Computed values

H-covered diamond(111), neutral N atom on C's site, 0.88 nm² cell by RPBE//r2SCAN+rVV10 (remark: r2SCAN+rVV10 missed its lab check; a carrier lies partly on the slab's underside; a state is metallic, and so sensitive to the k-mesh; may include the trapping of the dopant's carrier) => segregation energy from the eighth atomic layer to the top atomic layer (negative if favourable) -0.58 eV, segregation energy from the eighth atomic layer to the fourth atomic layer (negative if favourable) -0.05 eV, segregation energy from the eighth atomic layer to the top atomic layer, with that site's H gone to the gas as ½ H2 (negative if favourable) -3.07 eV
H-passivated Ge(111), neutral N atom on Ge's site, 1.25 nm² cell by HSE06-D3(BJ)//r2SCAN+rVV10 (remark: r2SCAN+rVV10 missed its lab check) => 8th-to-top-layer segregation energy (negative if favourable) -1.50 eV, ΔE_seg from layer 8 to layer 2 (negative values favour segregation) -0.69 eV, segregation energy to the third atomic layer, referenced to the eighth layer (negative if favorable) -0.32 eV, layer-8-to-layer-4 segregation energy, negative if favored -0.06 eV, segregation energy from layer 8 to the surface layer, with the site's H released as ½ H2 gas (negative if favorable) -0.97 eV